AcSn$_{3}$ (Pm$\bar{3}$m, cubic) by DFT (LDA) -> density 8.74 g/cm³, energy above competing phases -24 meV/atom, states at Fermi level 0.68 per eV per atom
Cu$_{6}$HfTaTe$_{7}$I (R3m, rhombohedral) by r2SCAN+rVV10 -> density 7.12 g/cm³, energy above competing phases 183 meV/atom, cohesive energy 3.88 eV/atom
LiNb3 (Cmme) by DFT-PBEsol -> density 6.68 g/cm³, energy above competing phases 49 meV/atom, states at Fermi level 1.11 per eV per atom
OsGaP (Aea2) by DFT (r2SCAN) -> density 10.91 g/cm³, energy above competing phases 272 meV/atom, cohesive energy 4.94 eV/atom
Hf$_{3}$ZrNb$_{2}$Al$_{2}$ (P$\bar{6}$m2, hexagonal) by DFT (r2SCAN) -> density 9.23 g/cm³, energy above competing phases 145 meV/atom, cohesive energy 5.74 eV/atom, states at Fermi level 0.77 per eV per atom
MgV$_{2}$N$_{3}$ (P6$_{3}$/mmc, hexagonal) by DFT (r2SCAN) -> density 5.27 g/cm³, energy above competing phases 61 meV/atom, cohesive energy 5.43 eV/atom, states at Fermi level 0.49 per eV per atom
Al2GeSe (I-42d) by r2SCAN+rVV10 -> density 3.63 g/cm³, energy above competing phases 19 meV/atom, cohesive energy 3.98 eV/atom
GaSnNbO$_{6}$ (I$\bar{4}$, tetragonal) by DFT (r2SCAN) -> density 6.17 g/cm³, energy above competing phases 43 meV/atom, cohesive energy 5.58 eV/atom